DFT results

HSE06+D3 predicts that hexagonal CdTe in P63mc, #186 has a net magnetization of 0.00 μ_B/atom.
DFT-r2SCAN gives the (111) surface of Fe5SiB2 in I4/mcm a surface formation energy of 2.47 J/m^2.